Computed values

At the r2SCAN meta-GGA level, orthorhombic Ca2SnO4 (calcium orthostannate) (Pbam) (+1.5% (010) biaxial strain) shows a calculated band gap of 3.30 eV. In experiments on unstrained Ca2SnO4 (Pbam), the band gap is 5.05 eV.
At the r2SCAN meta-GGA level, trigonal TiIrCuAl5 (P3m1) (+2% (0001) biaxial strain) shows a density of states within about 0.2 eV of the Fermi level of 0.501 states/eV per atom, an energy relative to the unstrained cell of 7.871 meV/atom and a mean in-plane stress, positive in tension of 3.711 GPa.
At the SevenNet-l3i5 (machine-learned potential) level, Sc2CuGaO5 (P3m1) (remark: doubtful: it includes the strain energy of another functional's geometry) shows a formation energy of -2.26 eV per atom.
According to DFT (PBEsol), monoclinic InAl3N4 (Pm) (+2% (001) biaxial strain) has a calculated smallest direct gap of 1.997 eV.
At the PET-OMat-S (machine-learned potential) level, orthorhombic MnGaAl3 (Imma) (+0.75% (001) biaxial strain) shows an energy relative to the unstrained cell of 1.138 meV/atom and a mean in-plane stress, positive in tension of 1.531 GPa.
At the HSE06 hybrid DFT level, orthorhombic Ti12CO3N2 (Cmm2) (pressure: 7.5 GPa) shows a calculated band gap of 0.00 eV.
According to DFT (PBEsol), cubic TiIrCu4 (F-43m) (+2.4% (001) biaxial strain) has a volume of 12.6 Å³ per atom.
At the r2SCAN meta-GGA level, trigonal InGaP2 (P3m1) shows a volume of 22.9 Å³ per atom.
According to DFT (PBEsol), orthorhombic Li2HgGeS2Se2 (Fmm2) (-1% (001) biaxial strain) has an electron effective mass of 0.17 electron masses.
According to GAM, tetragonal SrGeS2 (P4/mmm) (remark: without LO-TO splitting) has a highest zone-center phonon of 249 cm⁻¹.
According to DFT (PBEsol), rhombohedral Ga5N3P2 (R3m) has a formation energy of -0.29 eV per atom.
At the DFT (PBEsol) level, orthorhombic BeMg2SeTe2 (Imm2) (biaxially strained by +2.4% in the (010) plane, cell otherwise fixed) shows a median energy of the optical transitions of 4.976 eV, an energy relative to the unstrained cell of 9.235 meV/atom and a mean in-plane stress, positive in tension of 2.223 GPa.
At the GLLB-SC level, zircon-type hafnium silicate (-0.5% (001) biaxial strain) shows a calculated smallest direct gap of 9.098 eV.
According to r2SCAN+rVV10, triclinic C5H5N3O (P-1) has an electron effective mass of 2.11 electron masses.
According to DFT-LDA, hexagonal SrCd3Al2 (P6/mmm) has a density of states within about 0.2 eV of the Fermi level of 0.367 states/eV per atom.
According to TM, CaPb4Te5 (I4/m) has an onset of strong absorption (10 per μm) of 1.566 eV, a reflectance at 589 nm of 60.96 %, a refractive index at 589 nm of 5.895, an extinction coefficient at 589 nm of 3.586, a refractive index at 193 nm of 0.996 and an extinction coefficient at 193 nm of 1.670.
According to r2SCAN meta-GGA, orthorhombic NaGaSTe (Ima2) (pressure: 4.5 GPa) has a hole mass (harmonic mean over directions) of 0.708 m_e.
At the HSE06+D3 level, C7H4F2Se (P21/m) shows a calculated band gap of 2.14 eV.
At the HSE06 hybrid DFT level, orthorhombic In4AlN3Sb2 (Imm2) shows a calculated band gap of 0.00 eV.
At the DFT (PBEsol) level, tetragonal La2NiAl4Ge2 (I4/mmm) (-1.2% (100) biaxial strain) shows a volume of 19.4 Å³ per atom.
According to DFT (PBEsol), rhombohedral Be4Hg3S6Se (R3m) has a volume of 19.0 Å³ per atom.
According to DFT-LDA, inverse Heusler Mn2CoSi (F-43m) has a density of states within about 0.2 eV of the Fermi level of 0.809 states/eV per atom, a mean Fermi velocity of 1.362 10⁵ m/s, a spin polarisation near the Fermi level of 93.86 % and a largest spin moment on one atom of 2.459 μB.
At the HSE06 hybrid DFT level, monoclinic MnAu6Ag2 (C2/m) (+2.4% (100) biaxial strain) shows a density of states within about 0.2 eV of the Fermi level of 0.243 states/eV per atom, a spin polarisation near the Fermi level of 4.50 % and a largest spin moment on one atom of 4.583 μB.
According to r2SCAN meta-GGA, tetragonal MgCu2I4 (I-42m) has an elastic constant C13 of 17.05 GPa, an elastic constant C33 of 28.84 GPa, an elastic constant C44 of 13.89 GPa, a Poisson's ratio (Hill average) of 0.292, a longitudinal speed of sound in a polycrystal of 2.744 km/s and a transverse speed of sound in a polycrystal of 1.487 km/s.
According to DFT (PBEsol), orthorhombic NbNiSi3 (Cmmm) (uniaxial strain ε = +1.6% along [001]) has a volume of 14.2 Å³ per atom.
According to MACE-MPA-0 (machine-learned potential), monoclinic Cu2HgGeSeTe3 (Cm) has a lowest optical phonon at the zone centre (negative if imaginary) of 34.00 cm⁻¹.
According to PET-MAD-S 1.6 (machine-learned potential), tetragonal TaSiC2 (P-4m2) has a shear modulus (Hill average) of 85.84 GPa, a Young's modulus (Hill average) of 226.4 GPa, an elastic constant C11 of 365.6 GPa, an elastic constant C12 of 95.36 GPa, an elastic constant C13 of 159.3 GPa and an elastic constant C33 of 312.3 GPa.
According to r2SCAN meta-GGA, Cr2ZrS4 (C2/m) (no spin) has a density of states within about 0.4 eV of the Fermi level of 0.788 states/eV per atom and an energy relative to the ferromagnetic start of 1223 meV per Cr atom.
According to DFT (PBEsol), cubic Co7Pt (Fm-3m) (+3% (001) biaxial strain) has a magnetic moment of 1.50 μB per atom.
At the BLYP level, hexagonal Ba2Cu2BiAs (P-6m2) (pressure: 1.5 GPa) shows a density of states within about 0.4 eV of the Fermi level of 0.182 states/eV per atom.
According to MACE-MPA-0 (machine-learned potential), tetragonal Y2HfN2S2 (I4/mmm) has a bulk modulus of 130 GPa.
According to HISS, tetragonal TaPd2Au (I4/mmm) (constrained to the TaPd2Cu lattice) has a density of states within about 0.2 eV of the Fermi level of 0.452 states/eV per atom, a mean Fermi velocity of 4.315 10⁵ m/s, a shear modulus (Hill average) of 109.8 GPa, a Young's modulus (Hill average) of 297.1 GPa, an elastic constant C11 of 408.7 GPa and an elastic constant C12 of 305.4 GPa.